Crystal & Symmetry & Case & Method & Remark & Average DOS within approximately ±0.4 eV of the Fermi level [states/eV per atom] \\
\hline
GaAl & C2/m & neutral Al vacancy, cell size N$_{atoms}$ = 36 & r2SCAN & - & 0.369 \\
magnesium tin nitride & P$\bar{6}$m2 & neutral N vacancy (next to 2 Mg and 3 Sn), cell size N$_{atoms}$ = 32 & PBE & doubtful & 0.095 \\
TaNbC & P3m1 & W on the Nb site, substituted fraction x = 1/9 & LAK & - & 0.300 \\
rock-salt HfN & Fm-3m & S substituting for N, 1 in 16 & r2SCAN & - & 0.291 \\
A15 Mo3Si & Pm-3n & Ga substituting for Si, 1 in 8 & PBEsol & - & 0.483 \\
Sc$_2$Ta$_2$Al$_3$ & Cmmm & neutral Ta on the Sc site, cell size N$_{atoms}$ = 28 & PBEsol & - & 0.560 \\
Hf2TiC3 & I4/mmm & - & r2SCAN & - & 0.128 \\
Bi$_3$Se$_4$ & - & Te on the Se site (6-fold site) in a sheet, substituted fraction x = 1/16 & PBE & doubtful & 0.335 \\